First-principles data

[SevenNet-0 (machine-learned potential)] Mg4HfTiO8 (space group P2221): arithmetic mean of the Voigt and Reuss shear moduli = 63.91 GPa, polycrystalline Young's modulus (Hill) = 166.2 GPa, polycrystalline Poisson's ratio ν (Hill average) = 0.301, polycrystalline longitudinal elastic wave velocity vl = 6.945 km s⁻¹, aggregate shear-wave velocity VS = 3.708 km s⁻¹, Debye temperature (elastic) = 546.0 K
[DFT (PBEsol)] KInHf2Se6 (space group Amm2), P = 2 GPa (remark: doubtful: the cell's symmetry or starting geometry may have kept it from a lower structure): average volume per atom = 27.0 Å³/atom